Simulation summary

tetragonal (P42/nmc) ZrO2 with Dy on 18.8% of the cation sites and compensating vacancies on 4.69% of the O sites, stress-free, one quasi-random Zr26Dy6O61 cell | r²SCAN+rVV10 (remark: nearer to cubic than to tetragonal) | effective coordination number of Dy: 7.8 | average length of bonds to Dy: 2.332 angstrom | effective coordination number of Zr: 6.8 | average length of bonds to Zr: 2.157 angstrom | effective coordination number of O: 3.6 | average length of bonds to O: 2.182 angstrom
dysprosium-doped Hf0.5Zr0.5O2 in the polar Pca2_1 phase, Dy on 6.25% of cation sites with compensating V_O on 1.56% of O sites, 0 GPa, Hf15Zr15Dy2O63 quasirandom supercell, single configuration | r²SCAN+rVV10 | effective coordination number of Dy: 6.4 | average length of bonds to Dy: 2.270 angstrom | effective coordination number of Hf: 6.7 | average length of bonds to Hf: 2.131 angstrom | effective coordination number of Zr: 6.6 | average length of bonds to Zr: 2.142 angstrom